First-principles data

TaZrN, (100) film, about 8 Å thick by GGA-PBE => work function Φ 3.80 eV
austenite (iron), (1 1 0) face, slab thickness = 7.4 Å by GGA-PBE => work function Φ 3.88 eV; vs measured: Fe (γ, Fm-3m): work function 4.68 eV (photoelectric)
Pd2AuSn2(11-20) surface (No. 156), slab thickness = 6.7 Å by WC => work function Φ 4.44 eV
SnSi4CGe4(1 0 0) surface (No. 44), slab thickness = 5.7 Å by LDA => work function Φ 4.63 eV
HfZr3O8 (Immm), (010) surface, 3.5 Å film by GGA-PBE => work function Φ 5.77 eV
indium (In), film with its surfaces parallel to the (110) planes, thickness ≈ 10 Å, Au substituted for the outermost In by GGA-PBE => work function Φ 4.63 eV
PdNiSi2(1 0 0) surface (No. 31), slab thickness = 6.8 Å by r²SCAN => work function Φ 4.68 eV
GdYGe2(0 1 0) surface (No. 38), slab thickness = 4.3 Å by r²SCAN => work function Φ 3.64 eV
SrCu2Ge2(1 0 0) surface (No. 139), slab thickness = 4.2 Å by GGA-PBEsol => work function Φ 3.60 eV
tantalum disulfide (TaS2), 2D form by r²SCAN => work function Φ 5.19 eV
WGeSi, film with its surfaces parallel to the (100) planes, ~8 Å thick by GGA-PBEsol => work function Φ 4.87 eV
Zr5Te4(1 1 0) surface (No. 87), slab thickness = 22.8 Å by r²SCAN => work function Φ 3.57 eV
TiGeSb, (100) film, about 7 Å thick, with Lu for the outermost Sb by GGA-PBEsol => work function Φ 3.36 eV
ReCoB, film with its surfaces parallel to the (100) planes, ~8 Å thick by GGA-PBE => work function Φ 5.29 eV
Cu3Sn(0001) surface (No. 194), slab thickness = 8.6 Å by GGA-PBE => work function Φ 4.41 eV
K2Ba3Sr3(11-20) surface (No. 160), slab thickness = 3.5 Å by GGA-PBE => work function Φ 2.33 eV